compound  system  method  remark  work-function modification Δϕ due to the coating [eV]
pristine Cu(100)  ordered monolayer of the phosphonic acid C8H19O3P (R-PO(OH)2 → RPO3H* + ½ H2, R = octyl), 5.26 molecules per nm², 2 per cell  optB88-vdW on rev-vdW-DF2 geometries  this kind of calculation missed its lab check; such changes were mostly too negative; noisy by about 0.05 eV; a proton has passed between the heads, so the equation gives their average form  -0.83
pristine Rh(111)  ordered monolayer of the thiol C18H38S (R-SH → RS* + ½ H2, R = octadecyl), 4.6 molecules per nm², 2 per cell  optB88-vdW on rev-vdW-DF2 geometries  this kind of calculation missed its lab check; such changes were mostly too negative; noisy by about 0.05 eV  -1.67
pristine W(110)  ordered monolayer of the phosphonic acid C2H7O3P (R-PO(OH)2 → RPO3H* + ½ H2, R = ethyl), 4.72 molecules per nm², 1 per cell  rev-vdW-DF2  this kind of calculation missed its lab check; such changes were mostly too negative  -3.14
bare TiN(100)  ordered monolayer of the thiol C8H18S (R-SH → RS* + ½ H2, R = octyl), 4.48 molecules per nm², 2 per cell  optB88-vdW on rev-vdW-DF2 geometries  this kind of calculation missed its lab check; such changes were mostly too negative; noisy by about 0.05 eV  0.93